Computed values

Crystal & Space group & Method & Remark & Bulk modulus B [GPa] \\
\hline
tetragonal intermetallic Ti$_{2}$TaFe & P4/mmm, #123 & GGA-PBEsol & - & 178 \\
monoclinic ordered Hf$_{0.25}$Zr$_{0.75}$S$_{1.5}$Se$_{0.5}$ & P2/m, #10 & HSE06+D3(BJ) & - & 45 \\
tetragonal intermetallic Zr$_{4}$CoAg & P4/mmm, #123 & GGA-PBEsol & - & 121 \\
Ta2O5 & C2/m & PET-OMat-S (machine-learned potential) & - & 80 \\
monoclinic Cd$_{2}$MgS$_{2}$Se & Cm, #8 & GGA-PBEsol & - & 57 \\
monoclinic ordered Ba$_{0.5}$Sr$_{1.5}$SnO$_{4}$ & Cm, #8 & rigid-ion Morse (force field) & doubtful & 107 \\
monoclinic scandium lead germanide Sc$_{4}$Pb$_{5}$Ge$_{3}$ & Cm, #8 & r²SCAN & - & 65 \\
Pt2Pd8MgInGe2 & I4/mmm & PET-OMat-S (machine-learned potential) & - & 143 \\
rhombohedral ordered Hf$_{0.5}$Zr$_{0.25}$Ti$_{0.25}$N & R$\bar{3}$m, #166 & GGA-PBEsol & - & 276 \\
monoclinic ordered In$_{0.75}$Al$_{0.125}$Ga$_{0.125}$As$_{0.25}$Sb$_{0.75}$ & Cm, #8 & PET-MAD-S 1.6 (machine-learned potential) & - & 47 \\
Al6P5As & C222 & GGA-PBEsol & - & 84 \\
rhombohedral intermetallic FeNi$_{6}$ & R$\bar{3}$, #148 & MACE-MPA-0 (machine-learned potential) & - & 203 \\
rhombohedral intermetallic CaIrGaAl & R3m, #160 & GGA-PBEsol & - & 76 \\
tetragonal silver mercury aluminum telluride AgHg$_{2}$AlTe$_{4}$ & I$\bar{4}$2m, #121 & DFT-LDA & - & 54 \\
monoclinic Cr$_{2}$Y$_{2}$CSi$_{2}$ & C2/m, #12 & SevenNet-0 (machine-learned potential) & - & 119 \\
ZnGaNS & Pmc21 & SevenNet-l3i5 (machine-learned potential) & - & 101 \\
orthorhombic TlK$_{2}$PO$_{4}$ & Imm2, #44 & GGA-PBEsol & - & 34 \\
cubic intermetallic RuPtZnAl & F$\bar{4}$3m, #216 & PET-MAD-S 1.6 (machine-learned potential) & - & 193 \\
tetragonal intermetallic Sc$_{6}$Pd$_{2}$GaSn$_{3}$ & I4mm, #107 & GGA-PBEsol & - & 85 \\
monoclinic Sc$_{6}$As$_{2}$S & C2/m, #12 & GGA-PBEsol & - & 86 \\
monoclinic intermetallic Fe$_{5}$Rh & C2/m, #12 & GGA-PBEsol & - & 192 \\
tetragonal intermetallic MgSc$_{2}$Hf & P4/mmm, #123 & SevenNet-0 (machine-learned potential) & - & 59 \\
tetragonal lead mercury selenide PbHg$_{3}$Se$_{4}$ & I$\bar{4}$2m, #121 & GGA-PBEsol & - & 46 \\
tetragonal intermetallic Pt$_{8}$Ga & I4/mmm, #139 & GGA-PBEsol & - & 271 \\
rhombohedral lithium yttrium sulfide LiYS$_{2}$ & R$\bar{3}$m, #166 & GGA-PBEsol & - & 52 \\
monoclinic In$_{2}$Zn$_{2}$AgNaS$_{6}$ & Pm, #6 & PET-MAD-S 1.6 (machine-learned potential) & - & 54 \\
hexagonal yttrium tin carbide Y$_{2}$SnC & P6$_{3}$/mmc, #194 & GGA-PBEsol & - & 84 \\
monoclinic RaLi$_{2}$GeTe$_{3}$Se & Cm, #8 & PET-MAD-S 1.6 (machine-learned potential) & - & 26 \\
orthorhombic rubidium palladium selenide Rb$_{2}$PdSe$_{2}$ & Immm, #71 & SevenNet-l3i5+D3(BJ) (machine-learned potential) & - & 30 \\
cubic PoSe$_{3}$ & Im$\bar{3}$m, #229 & WC & - & 71 \\
tetragonal intermetallic SrMgAu$_{5}$ & I$\bar{4}$m2, #119 & PET-OMAD-S (machine-learned potential) & - & 98 \\
Ba4Ca3MgGe4 & Pm & PET-OMAD-S (machine-learned potential) & - & 31 \\